Calculations on Ba2Mg2Sb2O (space group #194) with r2SCAN+rVV10 yield an absolute value of the nuclear quadrupole coupling constant of antimony of 112 MHz, a highest Sb NQR frequency of 33.6 MHz, an EFG tensor eigenvalue V_zz for O of 2.08 ×10²¹ V/m², a η_Q(O) of 0.00, an absolute value of the nuclear quadrupole coupling constant of oxygen of 1.29 MHz and a highest O NQR frequency of 0.387 MHz.
With r²SCAN, we obtain for Y2MnB6 (space group Pbam) a density of states at the Fermi level of 0.19 per eV per atom.
Calculations on La3Pd8Zn (space group #160) with r²SCAN yield an interband imaginary permittivity ε″ at 3 eV of 15 and an interband imaginary permittivity ε″ at 5 eV of 8.9.
With r²SCAN, we obtain for Sc4Ag2ZnIn (space group R-3m) a Drude plasma frequency of 3.78 eV, a root-mean-square Fermi velocity of 4.08 ×10⁵ m/s, a ρ·λ of 14.9 ×10⁻¹⁶ Ω m², a ħω_p,min of 3.77 eV, a highest plasma frequency ω_p in any direction of 3.80 eV and a ρ_0λ along the best axis of 14.6 ×10⁻¹⁶ Ω m².
With r²SCAN, we obtain for Pd2AgAu3In3 (space group #189) an interband imaginary permittivity ε″ at 3 eV of 9.9 and an interband imaginary permittivity ε″ at 5 eV of 5.6.
With r2SCAN+rVV10 shifted to the HSE06 gap, we obtain for C11H10O3 (space group #4) a calculated excess of the optical onset over the energy gap of 0.04 eV, a photon energy at which the direct absorption coefficient reaches 10 μm⁻¹ of 2.79 eV, a direct-transition absorption coefficient α(589 nm) of 0.00 per μm and an ideal PCE at 0.5 μm absorber thickness (direct transitions only) of 8.8 %.
Calculations on Hf3MnRh2 (space group P4/mmm) with r²SCAN yield an E_f of -0.65 eV/atom.
Calculations on La4Pd5Pt2 (space group #10) with r²SCAN yield a CIELAB lightness of 73, an a* of -1, a color parameter b* of 0.00 and a C* (CIELAB color) of 1.